DFT results

Compound; Symmetry; System; Method; Remark; Result
CsCl-type RuAl(110) / 4 atomic planes of Mo2N (fcc metal with ordered N in half of its octahedral holes)(001) / CsCl-type RuAl(110) junction; -; bottom-to-top order, 7:5:7 commensurate interface supercell (surface cells per layer), max. strain 1.2%, layer-to-layer twist of close-packed rows 9°, then 9°; r²SCAN; an idealized interface; "net Bader charge per unit area on the bottom RuAl layer 0.5 e/nm²; net sheet charge density of the Mo2N (Bader partitioning) -1.0 e/nm²; upper-RuAl net Bader charge per unit area 0.5 e/nm²"
aqueous oxidation of the Si-H bond of Si(OSiH3)3-H (a cluster model of silicon's native oxide) by ClO⁻; -; 3 extra explicit H2O, [etchant] = 1 M, multistep oxidation pathway; ωB97M-V/C-PCM//B3LYP-D4; this method missed its lab check; "Gibbs free energy barrier at 25 °C (largest rise from the reactants or any preceding minimum) 68.8 kJ mol⁻¹; decadic logarithm of the Eyring–Polanyi rate per bond in s⁻¹ at 25 °C with etchant at 1 mol dm⁻³ 0.7"
adsorbed titanium cluster of 6 atoms on clean TaC(100); -; no chemical reaction with the support; RPBE; "the same calculation in r2SCAN+rVV10 missed its lab check; its magnetic state differs between methods"; energy of the heaped or upright form less the flat-lying form 0.68 eV
gaseous Te(NMe2)2; -; name: bis(dimethylamido)tellurium; binary-encounter-Bethe (BEB) theory on Hartree-Fock orbitals with an ωB97M-V threshold; not checked against measurements; "total electron-impact ionization cross section at 8 eV 0.0242 Å²; total electron-impact ionization cross section at 10 eV 0.841 Å²; total electron-impact ionization cross section at 12 eV 1.96 Å²; total electron-impact ionization cross section at 15 eV 3.91 Å²; total electron-impact ionization cross section at 20 eV 8.13 Å²; total electron-impact ionization cross section at 30 eV 14.4 Å²"
bulk solid phase of GaF3; R-3c; etch reaction GaF3(s) + Hacac(g) → GaF2(acac)(g) + HF(g); rev-vdW-DF2//r2SCAN+rVV10; only r2SCAN+rVV10 has a lab check's verdict; energy of the overall reaction per atom removed 1.30 eV
hydroxylated monoclinic HfO2(-111), with 2.3 terminal OH and 2.3 bridging OH per nm²; -; "band of the Mo-Cl stretch of Cl bonded to Mo (mixed with the skeletal bend at Hf bonded to seven O; 2 modes per cell) at the reacting site after the step O-H* + MoO2Cl2 → O-MoO2Cl* + HCl, 1.3 nm² cell"; rev-vdW-DF2; "not checked against measurements; the product may have lower forms; less sure, as it couples to atoms that were held"; infrared intensity per cell for polarization perpendicular to the surface 120 km/mol
4H-SiC; P63mc; C_i, 4H polytype, charge -1, spin 1/2, about Cs symmetry, nucleus: C with 4 Si at 1.86 to 1.89 Å, 2.79 Å from the atom with the most spin, mean of 2 alike; DD-PBE0 on HSE06 geometries; -; "A_iso(¹³C) 15.8 MHz; ¹³C anisotropic hyperfine parameter b (A∥ = a + 2b) 2.50 MHz; Voronoi spin population of the atom 0.024 electrons"
oxygen interstitial (O_i) in a-In-Ga-Zn-O with In:Ga:Zn = 3:1:2; -; at a site where it rests at charge 0 as a peroxide ion, with O bonded to Ga at 1.86 Å, In at 2.27 Å, and O bonded to Zn at 2.02 Å, In at 2.32 Å, Fermi level at the conduction band minimum, against ½O2; DD-PBE0; "a learned potential made the glass; not checked against measurements, and a related check on crystals missed; one site in one model"; "energy of formation for charge state 0 0.71 eV; energy of formation for charge state -2 -0.95 eV"
reactant complex of the gas-phase reaction Al(CH3)3 + Si(OH)3(Si(OH)3) → Al(Si(OH)3)(CH3)2 + Si(OH)3(CH3); -; "singlet; second reactant: a molecular model of an oxygen vacancy, which is an Si-Si bond; surface modeled: silica"; PBE0-D3(BJ)//ωB97X-D3(BJ); not checked against measurements; relative enthalpy ΔH at 298 K (isolated reactants taken as zero) -85.1 kJ mol⁻¹
amorphous In-Ga oxide (In:Ga = 1:5); -; "O atom (bonded to 1 In and 2 Ga; 2.81 Å from the defect) at an O vacancy holding one H (charge +1; as H on metal; the missing O was bonded to 3 Ga; nearest metals Ga at 1.9 Å, Ga at 2.1 Å, Ga at 2.3 Å, In at 3.0 Å and Ga at 3.4 Å)"; r²SCAN; "such values missed their lab check; a learned potential made the glass; the sign means little, as η is near 1"; "¹⁷O quadrupolar coupling constant C_Q -5.33 MHz; asymmetry parameter η of the electric field gradient tensor 0.99"
amorphous In-Ga-Zn oxide (In:Ga:Zn = 10:1:1); -; "O atom (bonded to 3 In and 1 Zn; 3.99 Å from the defect) at an O vacancy holding two H (charge +2; as one H on metal and a hydroxyl; the missing O was bonded to 3 In and 1 Zn; nearest metals In at 1.9 Å, In at 2.3 Å, Zn at 2.6 Å, In at 2.8 Å and In at 3.4 Å)"; r²SCAN; "not checked against measurements; a learned potential made the glass; without the cell's charged background, about 0.2 eV higher per unit of positive charge; with the core hole its sign may differ"; "initial-state contribution to the O 1s binding energy shift from the average over O atoms in the defect-free film 0.50 eV; O 1s binding energy shift in the initial-state approximation, relative to the same atom without the defect 0.33 eV"
Y3Ni6Al2; Im-3m; r²SCAN geometry; PBEsol + Boltzmann transport with a constant relaxation time; "the same calculation in r2SCAN missed its lab check on Hall coefficients for a constant mean free path; the mean Hall coefficient's sign depends on the scattering that is assumed"; low-field ordinary Hall constant at 295 K (positive if hole-like) -0.726 ×10⁻¹⁰ m³/C